1. Pd<sub>4</sub>PtZn<sub>3</sub> (Pmmm, orthorhombic): r2SCAN meta-GGA mean Bader charge on palladium atoms -0.29 e, mean Bader charge on platinum atoms -0.45 e, mean Bader charge on zinc atoms 0.54 e
2. Sc3PtN (Pm-3m): r2SCAN meta-GGA mean Bader charge on scandium atoms 1.62 e, mean Bader charge on platinum atoms -2.88 e, mean Bader charge on nitrogen atoms -1.98 e